1. Mo<sub>3</sub>B<sub>4</sub> (Immm): HSE06 hybrid DFT V/N 9.5 Å³ per atom